At the r2SCAN level, Al7BN8 in P3m1, no. 156 shows a net magnetization of 0.00 μB/atom. According to r2SCAN, HgBe4I10 in P1, no. 1 has a computed Eg^dir of 2.98 eV. According to r²SCANh, SrZn(CN2)2 in Ccce, no. 68 has an ε(0) of 10.5. According to HSE06, CsAgCuTaTe4 in Ama2, no. 40 has a computed energy gap of 1.97 eV. According to r²SCANh, Bi2Ti3O9 in Cc has an E_f of -2.60 eV per atom. According to r2SCAN, the (112) facet of Cr2SiO5 in I4_1/amd, no. 141 has a γ_surf of 1.91 J/m^2. At the r2SCAN level, MoSBr in F-43m, no. 216 shows an E_f of -0.92 eV per atom. According to Boltzmann equation in the hybrid HSE06, AlV3O6F2 in Pmmn, no. 59 (remark: without scattering by spins, k-mesh untested) has a κ_lat anisotropy (most conductive over least conductive direction) at T = 300 K in HSE06 of 6.2, a smallest eigenvalue of the HSE06 κl tensor at 300 K of 5.23 W/(m·K) and an average lattice thermal conductivity at 300 K from the Boltzmann transport equation (HSE06) of 20.74 W/(m·K). According to r2SCAN, Li2ScAg11B4 in P-3m1 has a modulus of elasticity in shear of 38 GPa and a Young's modulus of 98 GPa. According to r²SCAN+rVV10, CdTe2 in Pbca, no. 61 has a V/N of 31.1 Å3/atom. As measured, BaWO4 (tetragonal, I41/a) has a thermal conductivity of 3 W/(m K). At the Boltzmann equation in r²SCAN+U level, BaWO4 in P21/c (temperature: 300) shows an average lattice thermal conductivity at 300 K from the Boltzmann transport equation with r2SCAN+U of 1.16 W/(m·K), a lowest directional κL at 300 K (r2SCAN+U, phonon BTE) of 0.72 W/(m·K), a κL,max/κL,min at 300 K from the r²SCAN+U phonon BTE of 2.07, a r2SCAN+U average phonon linewidth-to-frequency ratio at 300 K of 2.8 % and an off-diagonal share of the phonon thermal conductivity at 300 K (Hubbard-corrected r2SCAN) of 32 %. According to r2SCAN, Sc2ZrCdB4 in P-6m2, no. 187 (remark: the magnetic order is undecided) has a largest atomic magnetic moment of 0.09 μB, a magnetization of 0.06 T, an absolute value of the spin polarization at EF of 11 % and an E(lowest non-FM order) − E(FM) of 1 meV per magnetic atom. At the an optimally tuned hybrid with spin-orbit coupling level, dolomite-type BaTi(BO3)2 in R-3 shows a computed energy gap of 5.38 eV. According to r2SCAN, VO in Pmmn, no. 59 has a net magnetization of 0.00 μB/atom. At the the Bethe-Salpeter equation (on r²SCAN's bands) level, Cs2Pt in Pn-3m, no. 224 shows a lowest singlet exciton binding energy from the Bethe–Salpeter equation of 0.114 eV, an exciton singlet–triplet splitting of 9.1 meV and an energy of the first non-dark singlet exciton relative to the lowest singlet of 114 meV. According to r²SCAN+U, Cu3CoRh2O6 in P-3m1 (temperature: 300) has a maximum directional κL at 300 K from the r2SCAN+U phonon Boltzmann transport equation of 65.57 W/(m·K), a r2SCAN+U BTE mean phonon thermal conductivity at 300 K neglecting phonon-isotope scattering of 61.05 W/(m·K), a Γ_4ph/Γ_total of heat-carrying phonons at 300 K (r2SCAN+U, BTE) of 13.5 %, a MFP above which phonons contribute half of κL at 300 K from the Boltzmann transport equation with r²SCAN+U of 76.7 nm, a lattice thermal conductivity along the a axis at 300 K from the Boltzmann transport equation with r2SCAN+U of 65.57 W/(m·K) and a r2SCAN+U phonon thermal conductivity in the b direction at 300 K from the Boltzmann transport equation of 65.57 W/(m·K).